rhombohedral Ga$_{3}$Pb$_{2}$S$_{2}$ (R$\bar{3}$m, rhombohedral) by LDA -> lowest ω$_{opt}$(Γ) (< 0 if imaginary) -79.17 1/cm
trigonal CaGaGeH (P3m1, trigonal), -1% biaxial strain in the (0001) plane by HSE06@PBE -> calculated energy gap 1.0 eV